Computed values

Sr2Rh3AgSb4 (P-4m2, no. 115), neutral missing strontium atom (VSr), 30-atom simulation cell, with respect to the elemental phases; DFT (PBEsol); formation energy: 3.72 eV
In4NP3 (Pmm2, no. 25), neutral phosphorus-on-indium antisite (PIn) (next to 1 N), 32-atom simulation cell, with respect to the elemental phases; SevenNet-0 (machine-learned potential); formation energy: 0.08 eV
Pt2Pd9Cu (P4/mmm), neutral Cu vacancy, 48-atom cell, from the pure elements; DFT (PBEsol); formation energy: 1.65 eV
MgMnVP2O8F2 (P-1), neutral V interstitial, 30-atom cell, from the pure elements; r2SCAN+rVV10; formation energy: -2.77 eV
Ge2Si3 (I-4m2, no. 119), neutral missing silicon atom (VSi) (site 3 of 3), in the germanium-rich limit, using a cell of 30 atoms; DFT (PBEsol); formation energy: 2.97 eV
GaB2P3 (Cm, no. 8), neutral missing boron atom (VB) (site 4 of 4), 24-atom simulation cell, with respect to the elemental phases; SevenNet-0+D3(BJ) (machine-learned potential) (remark: doubtful: the cell, or its vacuum, may be too small for this result); formation energy: 1.70 eV
In3AlP2Sb2 (Fmm2, no. 42), neutral aluminum self-interstitial (Al(i)), 32-atom simulation cell, with respect to the elemental phases; DFT (PBEsol); formation energy: 1.68 eV
TiVFeCo (F-43m, no. 216), neutral vanadium-on-titanium antisite, 32-atom simulation cell, with respect to the elemental phases; r2SCAN meta-GGA (remark: doubtful); formation energy: 0.47 eV
SrAl (Cmcm), neutral C interstitial, 32-atom cell, Al-rich; DFT (PBEsol); formation energy: 1.05 eV
Sc2SeS (P63/mmc, no. 194), neutral missing scandium atom (VSc), 32-atom simulation cell, with respect to the elemental phases; SOGGA (remark: doubtful: it includes the strain energy of another functional's geometry); formation energy: 2.04 eV
Ga5AlN5As (P3, no. 143), neutral missing nitrogen atom (VN) (site 3 of 3), 36-atom simulation cell, with respect to the elemental phases; DFT-LDA (remark: doubtful: it includes the strain energy of another functional's geometry); formation energy: 3.52 eV
In6GaAs5Sb2 (Cm, no. 8), neutral arsenic-on-indium antisite (AsIn) (site 5 of 6), 42-atom simulation cell, with respect to the elemental phases; DFT (PBEsol); formation energy: 1.65 eV
Sr4TiCoO8 (Cmmm, no. 65), neutral missing oxygen atom (VO) (next to 1 Co), 28-atom simulation cell, with respect to the elemental phases; HSE06 hybrid DFT (remark: doubtful: the run may have ended in a false, metastable or unconverged electronic or spin state); formation energy: 1.04 eV
Nb8RuAl3C4 (Imm2), neutral C vacancy (site 2 of 2), 32-atom cell, from the pure elements; SevenNet-0 (machine-learned potential); formation energy: 1.87 eV
Zr3Ta3Al2C4 (P3m1), neutral Al-on-Ta antisite (site 2 of 3), 36-atom cell, from the pure elements; HSE06 hybrid DFT (remark: doubtful: it includes the strain energy of another functional's geometry); formation energy: 2.29 eV
Mg2Sc3Ag (P4/mmm, no. 123), neutral missing magnesium atom (VMg), 24-atom simulation cell, with respect to the elemental phases; SevenNet-l3i5 (machine-learned potential); formation energy: 1.17 eV
CaLa3Fe4O12 (Pm, no. 6), neutral missing oxygen atom (VO) (site 2 of 8), 40-atom simulation cell, with respect to the elemental phases; r2SCAN meta-GGA; formation energy: 3.52 eV
SrCuGaN (P4/nmm), neutral N-on-Ga antisite, 32-atom cell, from the pure elements; HSE06 hybrid DFT (remark: doubtful: it includes the strain energy of another functional's geometry); formation energy: 1.90 eV
Fe2GaAl (Fm-3m, no. 225), neutral missing iron atom (VFe), 32-atom simulation cell, with respect to the elemental phases; DFT (PBEsol); formation energy: 0.42 eV
Pd3Sb2 (Ibam), neutral Pd interstitial, 30-atom cell, Pd-rich; r2SCAN meta-GGA; formation energy: 0.42 eV
BaMg2AgIn (I4mm, no. 107), neutral oxygen interstitial defect (O(i)), 45-atom simulation cell, with respect to the elemental phases; DFT-LDA (remark: doubtful: it includes the strain energy of another functional's geometry); formation energy: -4.11 eV
Rb2KCu3As2 (R-3m, no. 166), neutral missing rubidium atom (VRb), 32-atom simulation cell, with respect to the elemental phases; PET-MAD-S 1.6 (machine-learned potential); formation energy: 1.06 eV
Cu4ZnAl3 (Pmma, no. 51), neutral zinc-on-copper antisite (ZnCu) (site 2 of 2), 32-atom simulation cell, with respect to the elemental phases; DFT (PBEsol); formation energy: 0.66 eV
TaCo4Cu (F-43m, no. 216), neutral copper-on-cobalt antisite (CuCo), 24-atom simulation cell, with respect to the elemental phases; optB86b-vdW (remark: doubtful: it includes the strain energy of another functional's geometry); formation energy: 0.35 eV